{"formula": "Sr3Co2O5Cl2", "sg": "Imm2", "xc": "r²SCAN+U", "magnitude of the Cl quadrupole coupling constant [MHz]": 3.35, "Cl NQR frequency ν_NQR (highest line) [MHz]": 1.68}
{"formula": "TiNb2Te4", "sg": "C2/m, monoclinic", "xc": "r2SCAN", "magnitude of the Nb quadrupole coupling constant [MHz]": 22.0, "Nb NQR frequency ν_NQR (highest line) [MHz]": 3.63}
{"formula": "r-BN", "sg": "R3m", "xc": "r²SCAN+rVV10", "magnitude of the N quadrupole coupling constant [MHz]": 0.108, "N NQR frequency ν_NQR (highest line) [MHz]": 0.081}
{"formula": "C17H13F4NOS", "sg": "P-1, triclinic", "xc": "r²SCAN+rVV10", "magnitude of the N quadrupole coupling constant [MHz]": 4.56, "N NQR frequency ν_NQR (highest line) [MHz]": 3.58, "zz component of the S electric-field-gradient tensor in its principal axis system [×10²¹ V/m²]": -24.8, "asymmetry parameter of the electric field gradient at S": 0.78, "magnitude of the S quadrupole coupling constant [MHz]": 41.6, "S NQR frequency ν_NQR (highest line) [MHz]": 22.8}
{"formula": "LaCu2GeSi", "sg": "I4mm, tetragonal", "xc": "r2SCAN", "magnitude of the Cu quadrupole coupling constant [MHz]": 6.56, "Cu NQR frequency ν_NQR (highest line) [MHz]": 3.29, "zz component of the Ge electric-field-gradient tensor in its principal axis system [×10²¹ V/m²]": 6.12, "asymmetry parameter of the electric field gradient at Ge": 0.00, "magnitude of the Ge quadrupole coupling constant [MHz]": 29.0, "Ge NQR frequency ν_NQR (highest line) [MHz]": 4.84}
{"formula": "Hf2Ni4GaAl", "sg": "P-3m1, trigonal", "xc": "r2SCAN", "magnitude of the Ga quadrupole coupling constant [MHz]": 46.5, "Ga NQR frequency ν_NQR (highest line) [MHz]": 23.3, "zz component of the Al electric-field-gradient tensor in its principal axis system [×10²¹ V/m²]": 4.02, "asymmetry parameter of the electric field gradient at Al": 0.00, "magnitude of the Al quadrupole coupling constant [MHz]": 14.3, "Al NQR frequency ν_NQR (highest line) [MHz]": 4.28}
{"formula": "BaCaS2", "sg": "P6_3/mmc, hexagonal", "xc": "r²SCAN+rVV10", "magnitude of the Ca quadrupole coupling constant [MHz]": 0.558, "Ca NQR frequency ν_NQR (highest line) [MHz]": 0.119, "zz component of the S electric-field-gradient tensor in its principal axis system [×10²¹ V/m²]": -0.35, "asymmetry parameter of the electric field gradient at S": 0.00, "magnitude of the S quadrupole coupling constant [MHz]": 0.579, "S NQR frequency ν_NQR (highest line) [MHz]": 0.290}
{"formula": "BaScTe3", "sg": "Pnma, orthorhombic", "xc": "r²SCAN+rVV10", "magnitude of the Sc quadrupole coupling constant [MHz]": 7.33, "Sc NQR frequency ν_NQR (highest line) [MHz]": 1.51}
{"formula": "NpOCl", "sg": "R-3m, rhombohedral", "xc": "r²SCAN+rVV10", "magnitude of the Cl quadrupole coupling constant [MHz]": 2.05, "Cl NQR frequency ν_NQR (highest line) [MHz]": 1.04}
{"formula": "ZrNiAl3", "sg": "P2_1/m, monoclinic", "xc": "r2SCAN", "magnitude of the Ni quadrupole coupling constant [MHz]": 11.4, "Ni NQR frequency ν_NQR (highest line) [MHz]": 5.83}
{"formula": "Sc2ZrGa6", "sg": "P6/mmm", "xc": "r2SCAN", "magnitude of the Zr quadrupole coupling constant [MHz]": 21.0, "Zr NQR frequency ν_NQR (highest line) [MHz]": 6.31, "zz component of the Ga electric-field-gradient tensor in its principal axis system [×10²¹ V/m²]": 3.46, "asymmetry parameter of the electric field gradient at Ga": 0.03, "magnitude of the Ga quadrupole coupling constant [MHz]": 14.3, "Ga NQR frequency ν_NQR (highest line) [MHz]": 7.15}
{"formula": "indium manganite (MnInO3)", "sg": "P2_1/m, monoclinic", "xc": "r²SCAN+U", "magnitude of the In quadrupole coupling constant [MHz]": 204, "In NQR frequency ν_NQR (highest line) [MHz]": 33.3}
{"formula": "K2CeSb2S6", "sg": "C2/m, monoclinic", "xc": "r²SCAN+rVV10", "magnitude of the Sb quadrupole coupling constant [MHz]": 31.5, "Sb NQR frequency ν_NQR (highest line) [MHz]": 8.75}
{"formula": "copper cadmium germanium sulfide (Cu2CdGeS4)", "sg": "I-42m, tetragonal", "xc": "r2SCAN", "magnitude of the S quadrupole coupling constant [MHz]": 20.1, "S NQR frequency ν_NQR (highest line) [MHz]": 10.1}
{"formula": "CaMg2Br6", "sg": "C2/m, monoclinic", "xc": "r²SCAN+rVV10", "magnitude of the Mg quadrupole coupling constant [MHz]": 1.19, "Mg NQR frequency ν_NQR (highest line) [MHz]": 0.340}
{"formula": "NbCrGe", "sg": "P-62m, hexagonal", "xc": "r2SCAN", "magnitude of the Cr quadrupole coupling constant [MHz]": 2.61, "Cr NQR frequency ν_NQR (highest line) [MHz]": 1.34}